Computed values

We ran r²SCAN on Mg2SnSiN4 in I-42m and found that its shortest Si–N bond length is 1.77 Å, its shortest Mg–N bond length is 2.06 Å and its shortest Sn–N bond length is 2.09 Å.
When the magnesium scandium rhodium oxide MgScRhO4 in Imma is calculated with r²SCAN, the shortest Mg–O bond length is 1.95 Å, the shortest Rh–O bond length is 2.07 Å and the shortest Sc–O bond length is 2.09 Å.
We ran r²SCAN+rVV10 on lead sulfate in Pnma and found that its shortest S–O bond length is 1.46 Å and its shortest Pb–O bond length is 2.43 Å.
We ran r²SCAN+rVV10 on Sr4OBr6 in P63mc and found that its shortest Sr–O bond length is 2.36 Å and its shortest Sr–Br bond length is 3.10 Å.
We ran r²SCAN on Pr3SbO7 in Cmcm and found that its shortest Sb–O bond length is 1.98 Å and its shortest Pr–O bond length is 2.33 Å.
We ran r²SCAN on Ba2Zn2As2O in C2/m and found that its shortest Zn–O bond length is 2.07 Å, its shortest Zn–As bond length is 2.48 Å and its shortest Ba–O bond length is 2.81 Å.
We ran r²SCAN on Ba2Gd(BO3)2Cl in P21/m and found that its shortest B–O bond length is 1.35 Å, its shortest Gd–O bond length is 2.29 Å, its shortest Ba–O bond length is 2.63 Å and its shortest Ba–Cl bond length is 3.20 Å.
We ran r²SCAN+rVV10 on the silver cadmium indium selenide AgCdInSe3 in Cm and found that its shortest In–Se bond length is 2.55 Å, its shortest Ag–Se bond length is 2.61 Å and its shortest Cd–Se bond length is 2.61 Å.
When RbMg(CO3)F in P-62m is calculated with r²SCAN, the shortest C–O bond length is 1.28 Å, the shortest Mg–F bond length is 1.97 Å and the shortest Rb–O bond length is 2.94 Å.
When SrCaMgSbAs in Cmc21 is calculated with r²SCAN+rVV10, the shortest Mg–As bond length is 2.65 Å, the shortest Mg–Sb bond length is 2.91 Å, the shortest Ca–As bond length is 2.93 Å and the shortest Sr–As bond length is 3.15 Å.
When PbB2O3F2 in P31m is calculated with r²SCAN, the shortest B–F bond length is 1.46 Å, the shortest B–O bond length is 1.46 Å and the shortest Pb–O bond length is 2.41 Å.
When the barium yttrium gold telluride BaYAuTe3 in Cmcm is calculated with r²SCAN+rVV10, the shortest Au–Te bond length is 2.76 Å, the shortest Y–Te bond length is 3.08 Å and the shortest Ba–Te bond length is 3.48 Å.
When α-P3N5 in C2/c is calculated with r²SCAN, the shortest P–N bond length is 1.55 Å.
When the strontium calcium rhodium oxide Sr2CaRhO6 in P21/c is calculated with r²SCAN, the shortest Rh–O bond length is 1.92 Å, the shortest Ca–O bond length is 2.26 Å and the shortest Sr–O bond length is 2.52 Å.
When the strontium palladium phosphide SrPd2P2 in I4/mmm is calculated with r²SCAN, the distance between nearest phosphorus atoms is 2.22 Å, the shortest Pd–P bond length is 2.51 Å and the shortest Sr–P bond length is 3.20 Å.
We ran r²SCAN on K2Cu(CO3)2 in Fdd2 and found that its shortest C–O bond length is 1.26 Å, its shortest Cu–O bond length is 1.93 Å and its shortest K–O bond length is 2.68 Å.